First-principles data

AgAlSr₂ (P2₁/m), (010) facet, 9.3 Å thin film | TM | electronic density of states near the Fermi level (within about 0.2 eV) 0.807 states/eV per atom